Calculated properties

Calculations on a bilayer of SnSSe (S-Sn-Se from the bottom) on ZrSe<sub>2</sub> in AbC AcB stacking (sites labeled bottom to top, uppercase for anions and lowercase for cations, strained to the same lattice parameter) with optB86b-vdW (remark: not checked against measurements; rough, as the gap is nearly or fully closed) yield a potential step (top vacuum minus bottom vacuum) of 337.9 mV, a wavenumber of the rigid-layer shear mode of 16.9 cm⁻¹ and a layer-breathing phonon frequency with the layers treated as rigid of 31.6 cm⁻¹. Calculations on an antiparallel bilayer of GaSe-type AlSe on PtSe2 in AbC AccA stacking (sites lettered from the bottom, anions in capitals, strained to a common lattice) with optB86b-vdW (remark: not checked against measurements) yield a potential step (top vacuum minus bottom vacuum) of 260.1 mV, a wavenumber of the rigid-layer shear mode of 16.0 cm⁻¹ and a layer-breathing phonon frequency with the layers treated as rigid of 26.8 cm⁻¹. With r²SCAN+rVV10, we obtain for a bilayer of H-WSTe (S-W-Te from the bottom) in AbA BcB stacking (site order: bottom to top, uppercase = anion) (remark: not checked against measurements; rough, as the gap is nearly or fully closed) a potential step (top vacuum minus bottom vacuum) of 2682.8 mV and an electron transfer from the bottom layer to the top layer of 7.52 ×10¹² cm⁻². Calculations on a bilayer of PtSSe (Se-Pt-S from the bottom) on HfS2 in AbC AcB stacking (sites lettered from the bottom, anions in capitals, strained to a common lattice) with optB86b-vdW (remark: not checked against measurements) yield a potential step (top vacuum minus bottom vacuum) of -713.3 mV, a wavenumber of the rigid-layer shear mode of 15.0 cm⁻¹ and a layer-breathing phonon frequency with the layers treated as rigid of 29.6 cm⁻¹. Calculations on parallel CdI<sub>2</sub>-type ZnCl<sub>2</sub>-on-HfS<sub>2</sub> bilayer, AbC AbC stacked (sites labeled bottom to top, uppercase for anions and lowercase for cations, strained to the same lattice parameter) with HSE06-D3(BJ) on r²SCAN+rVV10 geometries (remark: not checked against measurements) yield a potential step (top vacuum minus bottom vacuum) of 57.1 mV. Calculations on a bilayer of GaSe-type Ga2SSe (S-Ga-Ga-Se from the bottom) on SnS2 midway between AbC AccA and AbC BaaB stacking (sites labeled bottom to top, uppercase for anions and lowercase for cations, strained to the same lattice parameter) with optB86b-vdW (remark: not checked against measurements) yield a potential step (top vacuum minus bottom vacuum) of 300.7 mV. Calculations on a bilayer of ZrSSe (Se-Zr-S from the bottom) on PtSe<sub>2</sub> in AbC BaC stacking (sites labeled bottom to top, uppercase for anions and lowercase for cations, strained to the same lattice parameter) with optB86b-vdW (remark: not checked against measurements) yield a potential step (top vacuum minus bottom vacuum) of -12.0 mV, a wavenumber of the rigid-layer shear mode of 17.1 cm⁻¹ and a layer-breathing phonon frequency with the layers treated as rigid of 32.1 cm⁻¹. With HSE06-D3(BJ) on r²SCAN+rVV10 geometries, we obtain for a bilayer of GaSe-type GaInS2 (S-In-Ga-S from the bottom) on PtSe2 in AbC AbbA stacking (sites labeled bottom to top, uppercase for anions and lowercase for cations, strained to the same lattice parameter) (remark: not checked against measurements) a potential step (top vacuum minus bottom vacuum) of 518.2 mV. Calculations on a bilayer of GaSe-type Ga2SeTe (Se-Ga-Ga-Te from the bottom) on ZrSe2 in AbC BaaB stacking (sites labeled bottom to top, uppercase for anions and lowercase for cations, strained to the same lattice parameter) with HSE06-D3(BJ) on r²SCAN+rVV10 geometries (remark: not checked against measurements) yield a potential step (top vacuum minus bottom vacuum) of 282.0 mV. Calculations on a bilayer of H-WSeTe (Se-W-Te from the bottom) in AbA BaB stacking (site order: bottom to top, uppercase = anion) with r²SCAN+rVV10 (remark: not checked against measurements) yield a potential step (top vacuum minus bottom vacuum) of 1404.7 mV and an electron transfer from the bottom layer to the top layer of 3.03 ×10¹² cm⁻². Calculations on a bilayer of GaSe-type Ga2SSe (S-Ga-Ga-Se from the bottom) on H-MoTe2 in AbA AccA stacking (sites labeled bottom to top, uppercase for anions and lowercase for cations, strained to the same lattice parameter) with HSE06-D3(BJ) on r²SCAN+rVV10 geometries (remark: not checked against measurements) yield a potential step (top vacuum minus bottom vacuum) of 243.5 mV.